First-principles data

| compound | case | functional | remark | transition level above valence band of 4H-SiC (0/-1) [eV] |
|---|---|---|---|---|
| near-interface C dangling bond backed by three Si, SiO2 on the polar faces of 4H-SiC, model 4 | 1.0 Å deep in 4H-SiC, interface 2, C-face (000-1) 4H-SiC/SiO2 | TASK | one site in one model; the same calculation in HSE06 failed its lab check | 1.26 |